First-principles data

Sr3Ga3Ge2TaO14 (P321), In_Ge, 1 out of 4
functional: TM
remark: doubtful: it includes the strain energy of another functional's geometry
energy of substitution: 4.16 eV

NbCu2NdBa2O8 (P4/mmm), K_Ba, 1 out of 4
functional: SOGGA
remark: doubtful: it includes the strain energy of another functional's geometry
energy of substitution: 3.14 eV